H/Si(001)-(2×1) (fully covered apart from the reacting sites), band of the symmetric C-H stretch of CH3 bonded to Ge (one mode per cell) at the reacting site after the step SiH3CH3(g) → SiH3* + CH3* (at neighbouring atoms of two dimers in one row (bare Ge and bare Ge)), 2.4 nm² supercell
functional: PBEsol
remark: not checked against measurements; the product may have lower forms
IR intensity per cell with the field normal to the surface: 1.5 km/mol

amorphous InGaZnO4 of low density (5.53 g/cm³), O atom (bonded to 1 In and 1 Ga at 1.80 to 2.01 Å), defect-free, quenched sample 4
functional: HSE06 on r²SCAN geometries
remark: such values missed their lab check; a learned potential made the glass
¹⁷O QCC (C_Q): 5.83 MHz

amorphous indium-gallium oxide (1:2 In:Ga), Ga atom (bonded to 6 O; to 5 O without the defect; 3.92 Å from the defect) at interstitial H (charge -1; as a hydroxyl; nearest metals Ga at 2.5 Å, In at 2.6 Å, Ga at 2.7 Å, In at 2.7 Å and In at 3.5 Å)
functional: r²SCAN
remark: not checked against measurements; a learned potential made the glass; metals trap two of the electrons, and in HSE06 such forms are almost never as stable as charge +1; includes a lasting rearrangement of the glass; without the cell's charged background, about 0.2 eV higher per unit of positive charge; with the core hole its sign may differ
initial-state Ga 1s core-level shift (CLS) from the mean Ga binding energy in the defect-free film: -0.33 eV
Ga 1s binding energy shift without final-state effects, relative to the same atom in the absence of the defect: 0.33 eV

gaseous W(NtBu)(NMe2), name: (tert-butylimido)(dimethylamido)tungsten
functional: PBE0-D3(BJ)//ωB97X-D3(BJ)
remark: the doublet is spin-contaminated, so the true gap may differ much; a ground state's spin is unsure
relative electronic energy of the doublet state (quartet = 0): 0.24 eV

O_i in a-Ga₂O₃, site that at defect charge 0 hosts a peroxo group, with two O–Ga bonds of 1.88 and 2.15 Å from one O and two of 1.98 and 2.08 Å from the other
functional: DD-PBE0
remark: a learned potential made the glass; not checked against measurements, and a related check on crystals missed; a single hole may be bound too weakly; one site in one model
(-1/0) CTL below the CBM: 1.98 eV
(-2/-1) CTL below the CBM: 2.71 eV
(-1/0) CTL above the VBM: 2.76 eV
(-2/-1) CTL above the VBM: 2.02 eV

amorphous 1:3:2 indium-gallium-zinc oxide, Ga atom (bonded to 5 O at 1.85 to 2.07 Å), melt-quench model no. 7, without defects
functional: r²SCAN with semicore states
remark: such values missed their lab check; a learned potential made the glass
gallium-71 quadrupolar coupling C_Q: -5.6 MHz

the gas-phase dissociative electron attachment e⁻ + Ga(C5Me5)Me → GaMe + C5Me5⁻
functional: B2GP-PLYP-D3(BJ)//ωB97X-D3(BJ)
remark: not checked against measurements
thermochemical threshold at 0 K: -0.08 eV

the gas-phase oxidative addition RhCl(CO)2 + H2O → RhH(OH)Cl(CO)2
functional: PW6B95-D3(BJ)//ωB97X-D3(BJ)
remark: the same calculation in ωB97M-V missed its lab check on transition metals' reaction enthalpies
ΔH of reaction at 298 K: 41.8 kJ mol⁻¹